Computed values

TiSnS$_3$Se (#6), 2D sheet, 1L; DFT (LDA) (remark: doubtful: it includes the strain energy of another functional's geometry); heat of formation: -0.80 eV per atom
ordered Hf$_{0.25}$Zr$_{0.25}$Ti$_{0.5}$O$_2$ (#21); r2SCAN+rVV10; calculated band gap: 2.60 eV
TlAlPAs (P3m1), (11-20) surface, 6.2 Å film; PET-OMAD-S (machine-learned potential); specific surface energy: 0.51 J/m²
RuCoGeSi (#4), (001)-oriented surface, 9.4-Å-thick slab; DFT (LDA) (remark: doubtful: it includes the strain energy of another functional's geometry); specific surface energy: 2.32 J/m²